Calculated properties

compound	system	functional	remark	result
α-quartz SiO2(0001) with 9.7 geminal silanols per nm²	etch step (*O)2Si(OH)2 + HF(g) + HF(g) → (*O)2SiF(OH) + HF(g) + H2O(g) (HF replacing OH, with a second HF as the proton's relay), 1.44 nm² cell	rev-vdW-DF2//r2SCAN+rVV10	r2SCAN+rVV10 missed its lab check on barriers	reaction barrier with respect to the adsorbed reactant 0.86 eV
hydroxylated ZnO (wurtzite) (0001), 5.6 bridging OH/nm^2	reaction O-ZnEt* + H2O2 → O-Zn(OEt)* + H2O (oxidant's insertion; following O-H* + ZnEt2 → O-ZnEt* + C2H6; the grafted Zn is bonded to one O and one OH of the surface), surface supercell of 1.08 nm²	rev-vdW-DF2//r2SCAN+rVV10	not checked against measurements; a higher saddle may lie on the way; other bonds change too; the polar slab has an unscreened field; the saddle covers only a later part of the step	activation energy relative to the initial point of the path 3.15 eV; transition state energy with respect to the isolated reactants -1.86 eV
Br/Ge(100)-(2×1) with Br-Ge-Ge-Br dimers	etch step (*Ge)2(*GeBr)GeBr + Br2(g) → (*Ge)2GeBr2 + *GeBr2 (Br2 breaking the Ge-Ge dimer bond), in-plane cell area of 1.28 nm²	HSE06-D3(BJ)//r2SCAN+rVV10 with a ωB97M-V cluster correction	r2SCAN+rVV10 missed its lab check on barriers; a lower path may exist	reaction barrier measured from the adsorbed initial state 0.90 eV; barrier height relative to the separated reactants 0.68 eV; reverse activation energy 1.13 eV
4H-SiC(0001), with one H on each top Si atom	etch step (*C)3Si• + CF4(g) → (*C)3SiF + CF3(g) (the dangling bond taking F from CF4), 0.98 nm² cell	HSE06-D3(BJ)//r2SCAN+rVV10	this method missed its lab check on barriers; on the hexagonally stacked one of this polytype's two terraces; semilocal DFT tends to lower or remove radicals' barriers	reaction barrier measured from the adsorbed initial state 1.30 eV; barrier height relative to the separated reactants 1.18 eV; backward barrier from the surface-bound products 2.36 eV
GaN(10-10), with one NH2 on each top Ga and one H on each top N	reaction N-GaCl2* + NH3 → N-GaCl(NH2)* + HCl (co-reactant's ligand exchange; following N-H* + GaCl3 → N-GaCl2* + HCl; the grafted Ga is bonded to one N and one NH2 of the surface), 0.99 nm² cell	HSE06-D3(BJ)//r2SCAN+rVV10	r2SCAN+rVV10 missed its lab check on barriers; a higher saddle may lie on the way	ΔE‡ relative to the adsorbed reactants 0.81 eV; E_TS relative to the separated reactants 0.34 eV; backward activation energy from the adsorbed product complex 0.85 eV; overall ΔE‡ including the desorption step (greatest rise from any state to any that follows it) 1.62 eV
β-phase Si3N4 (0001) surface functionalized with fluorine at 6.0 atoms/nm² and NH at 6.0 groups/nm²	etch step (*N)SiF3 + HF(g) → *NH + SiF4(g) (HF breaking the last Si-N back bond; once the site has reacted with 2 HF), in-plane cell area of 1.50 nm²	HSE06-D3(BJ)//r2SCAN+rVV10 with a CCSD(T) cluster correction	r2SCAN+rVV10 missed its lab check on barriers	reaction barrier measured from the adsorbed initial state 1.37 eV; barrier height relative to the separated reactants 1.09 eV; backward barrier from the surface-bound products 2.13 eV
amorphous MgSiO3 network	reaction Mg-O + NH3 → Mg-NH2 + H-O of one molecule with one Mg-O bond, bond with the minimum transition-state energy among those sampled	rev-vdW-DF2 on r2SCAN+rVV10 geometries	barely checked against measurements; a learned potential made the glass; probably about 0.2 eV too low, to judge by coupled cluster on molecules; the search is unsure in glasses with a metal; the attacked bond doesn't fully break; includes the molecule's move from another atom, where it may react more easily	transition-state energy above the molecule's lowest state beside the bond 1.16 eV
amorphous LaAlO3 network	reaction Al-O + CH3OH → Al-OCH3 + H-O of one molecule with one Al-O bond, Al–O scission at a site chosen as representative, 1.81 Å bond, target Al bound to 4 O, leaving-group O shared by 2 Al and 2 La at 94°, 97° and 158° to the cleaved bond	PBE0-D3(BJ) on r2SCAN+rVV10 geometries	barely checked against measurements; a learned potential made the glass; other bonds change too; probably about 0.2 eV too low, to judge by coupled cluster on molecules; the search is unsure in glasses with a metal; includes the molecule's move from another atom, where it may react more easily; the attacked bond doesn't fully break	transition-state energy above the molecule's lowest state beside the bond 0.93 eV
fluorinated α-Al2O3 (0001) surface with an F coverage of 10.2 nm⁻²	ligand transfer F* + GeCl4 → Cl* + GeFCl3, which hands Cl to a top Al atom (originally bonded to 2 O and 2 F), cell area 1.37 nm²	ωB97M-V//r2SCAN+rVV10	r2SCAN+rVV10 missed its lab check on barriers; the starting site has a lower form	reaction barrier with respect to the adsorbed reactant 0.48 eV; TS energy relative to separated reactants 0.01 eV; backward barrier from the adsorbed product state 0.48 eV
H-terminated Si0.5Ge0.5(100)-(2×1) with one H per dimer atom	etch step (*Si)2SiH2 → the surface without it + SiH2(g) (SiH2 leaving; once the site has reacted with 1 H2), Si site with initial bond lengths Si–H 1.49 and 1.49 Å, Si–Si 2.35 and 2.35 Å, cleavage of the 2.35 Å bond, 1.22 nm² surface cell	HSE06-D3(BJ)//r2SCAN+rVV10 with a ωB97M-V cluster correction	r2SCAN+rVV10 missed its lab check on barriers; no saddle was found; one random arrangement of the alloy	activation energy 4.85 eV
(110)-oriented silicon in which every top surface atom carries one H atom	etch step (*Si)(*SiH)2Si(OH) + HF(g) → (*SiH)2SiF(OH) + *SiH (HF breaking the Si-Si back bond), in-plane cell area of 1.25 nm²	HSE06-D3(BJ)//r2SCAN+rVV10 with a CCSD(T) cluster correction	r2SCAN+rVV10 missed its lab check on barriers	reaction barrier measured from the adsorbed initial state 2.26 eV; barrier height relative to the separated reactants 1.87 eV; reverse activation energy 2.76 eV
fluorinated bixbyite In2O3(111), F areal density 3.4 × 10¹⁴ cm⁻²	ligand transfer F* + SnCl4 → Cl* + SnFCl3, which hands Cl to a top In atom (originally bonded to 3 O and 3 F), cell area 1.78 nm²	HSE06-D3(BJ)//r2SCAN+rVV10	r2SCAN+rVV10 missed its lab check on barriers; a higher saddle may lie on the way; the barrier may be largely the molecule's release from another site; the reagent may bind far more strongly at the surface's O	reaction barrier with respect to the adsorbed reactant 1.30 eV; E_a,overall (largest rise from any state to a later one, incl. desorption) 1.92 eV
2×1-reconstructed clean Ge(001)	reaction Sb (second layer) + Ge (top layer) → Sb (top layer) + Ge (second layer) (direct exchange between the top two layers; the two bonded atoms swap places directly, with no adatom or vacancy to help), surface supercell of 2.56 nm²	RPBE//r2SCAN+rVV10	not checked against measurements; a bare dimer is flat rather than buckled in some state; the reference surface relaxed to a lower form	reaction barrier, largest energy increase from a minimum to a saddle 1.01 eV; barrier of the reverse reaction, largest rise from a local minimum to a saddle point 1.52 eV
hydroxylated monoclinic HfO2(001), with 7.6 bridging OH per nm²	reaction O-H* + O-AlMe(OiPr)* → (O)2Al(OiPr)* + CH4 (later ligand exchange; following O-H* + AlMe2(OiPr) → O-AlMe(OiPr)* + CH4; the grafted Al is bonded to two O and one OH of the surface), 1.06 nm² cell	rev-vdW-DF2//r2SCAN+rVV10	r2SCAN+rVV10 missed its lab check on barriers	activation energy 0.95 eV; backward activation energy from the adsorbed product complex 1.09 eV
amorphous InGaZnO4 with 6.9 OH groups per square nanometer	reaction O-SiH2I* + H2O → O-SiH2(OH)* + HI (co-reactant's ligand exchange; following O-H* + SiH2I2 → O-SiH2I* + HI; the grafted Si is bonded to one O of the surface), surface supercell of 1.16 nm²	RPBE//r2SCAN+rVV10	r2SCAN+rVV10 missed its lab check on barriers; a higher saddle may lie on the way; a lower path may exist; one patch of a glass that a learned potential made	reaction barrier, largest energy increase from a minimum to a saddle 1.07 eV
clean (110) surface of GaAs	reaction Zn(CH3)2(g) → ZnCH3* + CH3* (dissociative adsorption; ZnCH3 goes to the As atom and CH3 to the Ga atom) at two top atoms that face each other across a trough (bare Ga and bare As), surface supercell of 1.35 nm²	rev-vdW-DF2//r2SCAN+rVV10	r2SCAN+rVV10 missed its lab check on barriers	activation energy with respect to the adsorbed reactant 0.09 eV; transition state energy with respect to the isolated reactants -0.38 eV; reverse activation energy 0.25 eV; E_a,overall (largest energy increase from any state to a later one) 0.09 eV